DFT results

| compound | space group | theory | mean atomic volume [Å3/atom] |
|---|---|---|---|
| Hf<sub>3</sub>SiC | Cmcm, #63 | r2SCAN | 16.4 |
| Os<sub>2</sub>NbGa | Fm-3m, #225 | r2SCAN | 14.9 |